Formula  Space group  Method  Result
MgHfZr4N6  R-3m  DFT (r2SCAN)  density 7.65 g/cm^3; decomposition energy (negative if stable) 15 meV atom⁻¹; cohesive energy 6.81 eV/atom; density of states at the Fermi energy 0.09 per eV per atom
trigonal titanium tungsten molybdenum nitride (Ti₃₀WMo₆N₃₉)  P-31m  DFT-PBEsol  density 6.30 g/cm^3; decomposition energy (negative if stable) 37 meV atom⁻¹; density of states at the Fermi energy 0.40 per eV per atom